First-principles data

DFT (PBEsol) predicts that Al5NbRh4 (space group P4/mmm, #123) has an average DOS within approximately ±0.2 eV of the Fermi level of 0.319 states/eV per atom.

MVS predicts that Ta2FeIr2CoAl2 (space group P-4m2) has an average DOS within approximately ±0.2 eV of the Fermi level of 0.409 states/eV per atom, a spin polarisation near the Fermi level of 73.82 % and a largest local spin magnetic moment μ_spin of 1.740 μ_B.

TASK predicts that KLaNbO6Ti (space group F-43m, #216) has an average DOS within approximately ±0.2 eV of the Fermi level of 0.218 states/eV per atom.

r²SCAN+D3(BJ) predicts that Mo2NbS3Se3 (space group P3m1, #156) has an average DOS within approximately ±0.2 eV of the Fermi level of 0.303 states/eV per atom.

AM05 predicts that Ga3Nb4 (space group P6/mmm, #191) (+1% uniaxial strain parallel to [1-100]) has an average DOS within approximately ±0.2 eV of the Fermi level of 0.853 states/eV per atom.

DFT (PBEsol) predicts that CoFe3Pt4 (space group C2/m, #12) has an average DOS within approximately ±0.2 eV of the Fermi level of 0.716 states/eV per atom, a spin polarisation near the Fermi level of -42.24 % and a largest local spin magnetic moment μ_spin of 2.906 μ_B.

DFT-LDA gives N2PbTi4Zn (space group P-6m2, #187) (under biaxial strain of +1.6% in the (0001) plane) an average DOS within approximately ±0.2 eV of the Fermi level of 0.580 states/eV per atom, an E(ε) − E(0) of 6.070 meV atom⁻¹ and a direction-averaged in-plane stress σip (positive for tension) of 4.620 GPa.

MN15-L predicts that V3Cr5 (space group Im-3m) has an average DOS within approximately ±0.2 eV of the Fermi level of 0.593 states/eV per atom.